formula & symmetry & system & method & remark & energy of formation [eV] \\
\hline
Ag6Ga8In & No. 148 & neutral Ga antisite on the Ag site, 30-atom cell, μi = μi(pure element) & DFT-r2SCAN & doubtful & 0.32 \\
Bi2InTe4 & No. 166 & neutral Te antisite on the In site, 28-atom cell, μi = μi(pure element) & MS-B86bl & doubtful: it includes the strain energy of another functional's geometry & 1.20 \\
SnTe8Zr3 & No. 186 & neutral interstitial Te, 24-atom cell, μi = μi(pure element) & DFT-r2SCAN & - & 0.26 \\
AgPd8Zn2 & No. 12 & neutral Ag antisite on the Pd site (site 1 of 4), 33-atom cell, μi = μi(pure element) & WC & doubtful: it includes the strain energy of another functional's geometry & 0.11 \\
GaSn2Ti6 & No. 157 & neutral Ga antisite on the Sn site, 27-atom cell, μi = μi(pure element) & DFT-r2SCAN & - & 0.09 \\
hexagonal lithium antimonide & - & neutral Li vacancy (9-fold site), Sb-rich chemical potentials, 24 atoms per supercell, biaxial ε∥ = +2.4% in (0001) & SCAN & doubtful: it includes the strain energy of another functional's geometry & 0.88 \\
S3SeZn4 & No. 8 & neutral Se vacancy (site 1 of 2), 32-atom cell, μi = μi(pure element) & DFT-r2SCAN & - & 3.65 \\
Ge3Se4TeY8 & No. 166 & neutral interstitial B atom, 32-atom cell, μi = μi(pure element) & DFT (LDA) & doubtful: it includes the strain energy of another functional's geometry & 1.98 \\
C4Mo2TaW & No. 156 & neutral C vacancy (next to 6 Mo), 32-atom cell, μi = μi(pure element) & PET-OMat-S (machine-learned potential) & - & 2.33 \\
Al4CaO8Sr & No. 44 & neutral O vacancy (site 3 of 3), 42-atom cell, μi = μi(pure element) & DFT-r2SCAN & - & 6.59 \\
Cd3Zn3S4Se2 & P-4m2 & neutral Zn vacancy (next to 4 S), 24-atom cell, from the pure elements & DFT-PBEsol & doubtful & 4.04 \\
GeScZn2 & No. 123 & neutral interstitial H atom, 32-atom cell, μi = μi(pure element) & DFT-HSE06 & doubtful: it includes the strain energy of another functional's geometry & 0.40 \\
Co2PdPtSi2 & No. 99 & neutral Pd antisite on the Si site (next to 4 Co, 4 Pd and 1 Pt), 24-atom cell, μi = μi(pure element) & PET-OMat-S (machine-learned potential) & - & 3.15 \\
AgCuS6 & P-1 & neutral S vacancy (next to 2 Cu and 1 S), 32-atom cell, from the pure elements & optPBE-vdW & doubtful: it includes the strain energy of another functional's geometry & 0.46 \\
Al3C4Si2Ti3 & No. 164 & neutral Ti antisite on the Al site (6-fold site), 48-atom cell, μi = μi(pure element) & MACE-MPA-0 (machine-learned potential) & - & -2.14 \\
NiCu3 & I4/mmm & neutral Cu-on-Ni antisite, 32-atom cell, Cu-rich & DFT-PBEsol & - & -0.04 \\